DFT (r2SCAN) predicts that solute H at a Σ = 3 (110) twist boundary in BCC Mo (one solute per 0.84 nm² of boundary area) (remark: this method missed its lab check) has a segregation energy from an interstitial site in bulk Mo (negative if bound) (most stable site) of -0.56 eV.